Simulation summary

DFT (r2SCAN) run on Zr2Pd2InSb [I-42d] finished: dNN(Pd–Sb) = 2.73 Å, dNN(Zr–Pd) = 2.74 Å, dNN(Pd–In) = 2.78 Å
DFT (r2SCAN) run on Na5NpS5 [C2/m] finished: dNN(Np–S) = 2.59 Å, dNN(Na–S) = 2.68 Å